DFT results

Crystal	Symmetry	Case	Method	Remark	Hopping barrier for (001) biaxial strain of +2% [eV]
monoclinic ZrHfO4	Pc	Ar_{i} migration, an ordered alloy, path: the lowest for long-range travel along one line, charge 0	r²SCAN	depends on the cell's size; a rival form or path lies close; it may have changed its form; not checked against measurements	1.768
hexagonal La2O3	-	Ga_{i} migration, path: the lowest for long-range travel within one plane, charge +1	r²SCAN	a rival form or path lies close; it may have changed its form; not checked against measurements	1.488
orthorhombic HfO2	Pca21	Si_{i} migration, path: the lowest for long-range travel along one line, charge 0	r²SCAN	a rival form or path lies close; it may have changed its form; not checked against measurements	1.137